Computed values

TaRh3Al2 [P4/mmm] by r²SCAN -> reflectance (450 nm) 47 %, reflectance (550 nm) 56 %, reflectance (633 nm) 53 %, reflectance (650 nm) 54 %